Formula  Space group  System  Functional  Result
ordered W$_{0.5}$Mo$_{0.5}$C  #25  -  HSE06  density of states within about 0.2 eV of the Fermi energy 0.133 states/eV per atom
TaMn4Ru  F-43m  +2% biaxial strain in the (111) plane, other dimensions held  HISS  density of states within about 0.2 eV of the Fermi energy 0.487 states/eV per atom; elastic strain energy 19.38 meV per atom; average in-plane normal stress (+ tensile, − compressive) 12.15 GPa
Zr$_3$Co$_2$In$_3$  #189  -  LDA  density of states within about 0.2 eV of the Fermi energy 0.548 states/eV per atom
SiGe$_4$C  #156  +1.5% uniaxial strain along [1-100]  LDA  density of states within about 0.2 eV of the Fermi energy 0.072 states/eV per atom; elastic strain energy 1.755 meV per atom; uniaxial stress (+ tensile, − compressive) 2.120 GPa
CaLaS$_2$  #123  -  PBEsol  density of states within about 0.2 eV of the Fermi energy 0.305 states/eV per atom; ⟨v$_F$⟩ 7.333 10⁵ m/s; G$_{Hill}$ 43.20 GPa; E$_{VRH}$ 109.0 GPa; elastic modulus C$_{11}$ 129.5 GPa; elastic modulus C$_{12}$ 78.07 GPa
Mg$_2$Pd$_2$Al  #71  +1% uniaxial strain along [001]  LDA  density of states within about 0.2 eV of the Fermi energy 0.365 states/eV per atom; elastic strain energy 0.399 meV per atom; uniaxial stress (+ tensile, − compressive) 0.884 GPa
Sc$_2$SiTe  #160  -  revTPSS  density of states within about 0.2 eV of the Fermi energy 0.319 states/eV per atom; ⟨v$_F$⟩ 4.094 10⁵ m/s
Sc$_2$Co$_3$Ga  #166  -  HSE06  density of states within about 0.2 eV of the Fermi energy 0.458 states/eV per atom
MgTiAuPt  #216  -  HISS  density of states within about 0.2 eV of the Fermi energy 0.526 states/eV per atom; ⟨v$_F$⟩ 6.152 10⁵ m/s
AuSnSb  #156  at 3 GPa  vdW-DF-cx  density of states within about 0.2 eV of the Fermi energy 0.431 states/eV per atom; ⟨v$_F$⟩ 11.50 10⁵ m/s
cubic TiC  -  +1.5% uniaxial strain along [110]  WC  density of states within about 0.2 eV of the Fermi energy 0.153 states/eV per atom; ⟨v$_F$⟩ 5.501 10⁵ m/s
Co3Ni  Pm-3m  at 6 GPa  HSE06  density of states within about 0.2 eV of the Fermi energy 0.403 states/eV per atom; spin polarization near E$_F$ -38.39 %; largest local spin magnetic moment μ$_{spin}$ 2.054 μ_B
HfVGe$_2$  #44  -  r²SCAN+SOC  density of states within about 0.2 eV of the Fermi energy 0.772 states/eV per atom; ⟨v$_F$⟩ 2.336 10⁵ m/s
Mo$_2$IrNi  #139  -  HSE06  density of states within about 0.2 eV of the Fermi energy 0.549 states/eV per atom; ⟨v$_F$⟩ 5.179 10⁵ m/s
LaAg$_4$Si$_2$  #139  -  PBEsol  density of states within about 0.2 eV of the Fermi energy 0.333 states/eV per atom
CaAg2Cu4  I4/mmm  -  r²SCAN  density of states within about 0.2 eV of the Fermi energy 0.325 states/eV per atom
CaAg$_2$Ga$_3$  #191  on the lattice of CaPd2Ga3  optB88-vdW  density of states within about 0.2 eV of the Fermi energy 0.249 states/eV per atom
W$_4$CuAl$_5$  #123  -  MS-PBEl  density of states within about 0.2 eV of the Fermi energy 0.602 states/eV per atom
Hf$_2$ZrSe$_2$Te$_4$  #156  +0.8% uniaxial strain along [11-20]  HSE06+D3(BJ)  density of states within about 0.2 eV of the Fermi energy 0.131 states/eV per atom; elastic strain energy 0.451 meV per atom; uniaxial stress (+ tensile, − compressive) 0.746 GPa
SrYRu$_2$Si$_2$  #99  on the lattice of LaYRu2Si2  r²SCAN  density of states within about 0.2 eV of the Fermi energy 0.653 states/eV per atom; polarization-averaged intraband plasma energy 2.595 eV; ω$_p$ (basal plane) 2.585 eV; c-axis Drude plasma frequency 2.613 eV; orientationally averaged ρλ figure of merit 20.71 10⁻¹⁶ Ω m²; resistivity–mean free path product in the basal plane 20.60 10⁻¹⁶ Ω m²
MgHfPtZn  #216  +1.5% biaxial strain in the (001) plane  rSCAN  density of states within about 0.2 eV of the Fermi energy 0.433 states/eV per atom; ⟨v$_F$⟩ 4.529 10⁵ m/s
CuZr$_2$As$_3$  #115  -  WC  density of states within about 0.2 eV of the Fermi energy 0.399 states/eV per atom
Y$_4$AsP$_2$Se  #10  +1.5% biaxial strain in the (001) plane  rVV10  density of states within about 0.2 eV of the Fermi energy 0.233 states/eV per atom; elastic strain energy 4.899 meV per atom; average in-plane normal stress (+ tensile, − compressive) 2.164 GPa
TiNbVW  #216  +1.5% biaxial strain in the (001) plane, other dimensions held  vdW-DF3-opt2  density of states within about 0.2 eV of the Fermi energy 1.723 states/eV per atom; ⟨v$_F$⟩ 3.721 10⁵ m/s; elastic strain energy 8.714 meV per atom; average in-plane normal stress (+ tensile, − compressive) 5.819 GPa
TiP  #225  on the lattice of AlP  r²SCAN  density of states within about 0.2 eV of the Fermi energy 0.683 states/eV per atom; ⟨v$_F$⟩ 5.104 10⁵ m/s
SrLaAu$_2$P$_2$  #164  -3.6% uniaxial strain along [11-20], other dimensions held  HSE12s  density of states within about 0.2 eV of the Fermi energy 0.306 states/eV per atom; elastic strain energy 16.82 meV per atom; uniaxial stress (+ tensile, − compressive) -6.800 GPa
TaTi$_2$MoP$_4$  #25  -  LDA  density of states within about 0.2 eV of the Fermi energy 0.759 states/eV per atom; spin polarization near E$_F$ -3.21 %; largest local spin magnetic moment μ$_{spin}$ 0.080 μ_B
SnPb$_3$C$_2$Ge$_2$  #25  -  LDA  density of states within about 0.2 eV of the Fermi energy 0.262 states/eV per atom
Sc$_3$FeO  #221  -  WC  density of states within about 0.2 eV of the Fermi energy 1.190 states/eV per atom; spin polarization near E$_F$ 18.05 %; largest local spin magnetic moment μ$_{spin}$ 2.371 μ_B
HfW$_2$C$_2$  #71  on the lattice of TiW2C2  r²SCAN  density of states within about 0.2 eV of the Fermi energy 0.364 states/eV per atom
La$_2$CoCuC  #123  -  r²SCAN  density of states within about 0.2 eV of the Fermi energy 0.481 states/eV per atom; polarization-averaged intraband plasma energy 3.869 eV; ω$_p$ (basal plane) 3.521 eV; c-axis Drude plasma frequency 4.485 eV; orientationally averaged ρλ figure of merit 17.14 10⁻¹⁶ Ω m²; resistivity–mean free path product in the basal plane 20.54 10⁻¹⁶ Ω m²
YCo$_3$B$_2$  #191  -  PBEsol  density of states within about 0.2 eV of the Fermi energy 0.566 states/eV per atom; polarization-averaged intraband plasma energy 4.473 eV; ω$_p$ (basal plane) 2.382 eV; c-axis Drude plasma frequency 6.977 eV; orientationally averaged ρλ figure of merit 10.75 10⁻¹⁶ Ω m²; resistivity–mean free path product in the basal plane 31.21 10⁻¹⁶ Ω m²